Si(100)-(2×1) surface with every surface dimer terminated by one H per atom, etch step (*Si)2(*SiH)SiH + H2O(g) + H2O(g) → (*Si)2SiH(OH) + *SiH2 + H2O(g) (H2O breaking the Si-Si dimer bond, with a second H2O as the proton's relay), in-plane supercell area: 1.18 nm2 by ωB97M-V//r²SCAN+rVV10 (remark: r2SCAN+rVV10 missed its lab check on barriers) -> reaction barrier with respect to the adsorbed reactant 1.41 eV, E_a,overall (largest rise from any state to a later one, incl. desorption) 1.41 eV
adsorbate-free Si₀.₅Ge₀.₅(100)-p(2×2) (buckled dimers), etch step SF6(g) → 2 F (each on 1 Si) + SF4 (on 1 Ge), where the SF4 is held only through its F, with no bond from its S to the surface (SF6 breaking its S-F bond), lateral cell size: 1.22 nm² by r²SCAN+rVV10 (remark: not checked against measurements; one random arrangement of the alloy) -> reaction barrier measured from the adsorbed initial state 0.43 eV, barrier height relative to the separated reactants 0.15 eV, backward activation energy E_a,b 5.01 eV, overall activation barrier ΔE‡ (largest uphill difference between any state and a subsequent one) 0.43 eV
α-cristobalite SiO2(101) with 4.9 single silanols per nm², reaction O-WF5* + N2H4 → O-WF4(NHNH2)* + HF (co-reactant's ligand exchange; following O-H* + WF6 → O-WF5* + HF; the grafted W is bonded to one O of the surface), 1.63 nm² cell by RPBE//r²SCAN+rVV10 (remark: r2SCAN+rVV10 missed its lab check on barriers; a higher saddle may lie on the way; a lower path may exist) -> activation energy with respect to the adsorbed reactant 2.09 eV, transition state energy with respect to the isolated reactants 1.92 eV, barrier for the back reaction of the adsorbed products 0.64 eV
bare Ge(100)-p(2×2), buckled-dimer reconstruction, reaction WF6 → WF5* + F* (dissociative adsorption), 1.28 nm² simulation cell by RPBE//r²SCAN+rVV10 (remark: r2SCAN+rVV10 missed its lab check on barriers; a lower path may exist; the saddle covers only part of the step) -> activation energy with respect to the adsorbed reactant -0.24 eV, transition state energy with respect to the isolated reactants 0.69 eV, E_rev‡, largest minimum-to-saddle rise 0.34 eV, E_a,overall (largest energy increase from any state to a later one) 0.77 eV
4H-polytype SiC, (0001) surface with bilayer steps, remaining dangling bonds terminated by H, reaction H(g) + CH3* → CH4(g) (abstraction by a radical) at a surface C atom at a step's edge, with an H-terminated C neighbour, 2.62 nm² supercell by rev-vdW-DF2//r²SCAN+rVV10 (remark: r2SCAN+rVV10 missed its lab check on barriers) -> activation energy with respect to the adsorbed reactant 0.85 eV, transition state energy with respect to the isolated reactants 0.75 eV, barrier for the back reaction of the adsorbed products 2.32 eV, E_a,overall incl. desorption (largest energy increase from any state to a later one) 0.85 eV
(110) face of GaAs with no preadsorbed species, etch step SOCl2(g) → Cl (on 1 Ga) + SOCl (on 1 As) (SOCl2 breaking its S-Cl bond), lateral cell size: 1.35 nm² by RPBE//r²SCAN+rVV10 (remark: not checked against measurements; a lower path may exist) -> reaction barrier measured from the adsorbed initial state 0.14 eV, barrier height relative to the separated reactants 0.32 eV, backward activation energy E_a,b 0.95 eV, overall activation barrier ΔE‡ (largest uphill difference between any state and a subsequent one) 0.32 eV
OH- and H-covered AlN(101̄0), each outermost Al bearing one OH and each outermost N one H, reaction O-H* + Si2Cl6 → O-Si(SiCl3)Cl2* + HCl (first ligand exchange; SiCl3 = trichlorosilyl), 0.93 nm² simulation cell by HSE06-D3(BJ)//r²SCAN+rVV10 (remark: r2SCAN+rVV10 missed its lab check on barriers; a barrierless path may exist; a lower path may exist) -> activation energy with respect to the adsorbed reactant 0.44 eV, transition state energy with respect to the isolated reactants -0.38 eV, reverse barrier relative to an intermediate state 1.17 eV, E_a,overall incl. desorption (largest energy increase from any state to a later one) 0.55 eV
TiO₂ in the amorphous state, reaction Ti-O + CH3OH → Ti-OCH3 + H-O of one molecule with one Ti-O bond, for one representative 1.96 Å Ti–O bond, attacked Ti coordinated by 6 O, leaving O by 3 Ti, at 99° and 102° to the breaking bond by PBE0-D3(BJ) on r²SCAN+rVV10 geometries (remark: barely checked against measurements; a learned potential made the glass; other bonds change too; probably about 0.2 eV too low, to judge by coupled cluster on molecules; the search is unsure in glasses with a metal; includes the molecule's move from another atom, where it may react more easily; the attacked bond doesn't fully break) -> reaction barrier measured from the molecule's most stable state beside the bond 3.59 eV
β-Si3N4(0001) with 6.0 F and 6.0 NH per nm², etch step (*N)SiF3 + CH3F(g) → *N(CH3) + SiF4(g) (CH3F breaking the last Si-N back bond; once the site has reacted with 2 HF), 1.50 nm² cell by HSE06-D3(BJ)//r²SCAN+rVV10 with a CCSD(T) cluster correction (remark: r2SCAN+rVV10 missed its lab check on barriers) -> reaction barrier measured from the adsorbed initial state 3.47 eV, barrier height relative to the separated reactants 3.11 eV, transition-state energy relative to the adsorbed products 4.25 eV, effective activation energy E_a,eff (largest rise from any state to any subsequent state, desorption included) 3.47 eV
BPSG (Si₂₈B₆P₄O₇₅ model, Si:B:P = 14:3:2), reaction B-O + CH3OH → B-OCH3 + H-O of one molecule with one B-O bond, at the bond with the most stable TS found by rev-vdW-DF2 on r²SCAN+rVV10 geometries (remark: barely checked against measurements; the glass is a bond-switching model; probably about 0.2 eV too low, to judge by coupled cluster on molecules) -> reaction barrier measured from the molecule's most stable state beside the bond 0.91 eV
ZrF₄(100) in the β phase, ligand transfer F* + CH3OH → OCH3* + HF, which hands OCH3 to a top Zr atom (originally bonded to 6 F), in-plane supercell area: 1.54 nm2 by HSE06-D3(BJ)//r²SCAN+rVV10 (remark: r2SCAN+rVV10 missed its lab check on barriers; the saddle may be that of another motion) -> reaction barrier with respect to the adsorbed reactant 1.23 eV, TS energy relative to separated reactants -0.19 eV, E_TS − E_products(ads) 0.14 eV, E_a,overall (largest rise from any state to a later one, incl. desorption) 1.31 eV
clean Cu(110), reaction ZnEt2 → ZnEt* + Et* (dissociative adsorption), 1.08 nm² simulation cell by RPBE//r²SCAN+rVV10 (remark: r2SCAN+rVV10 missed its lab check on barriers) -> activation energy with respect to the adsorbed reactant 0.10 eV, transition state energy with respect to the isolated reactants 0.08 eV, ΔE‡_rev 0.38 eV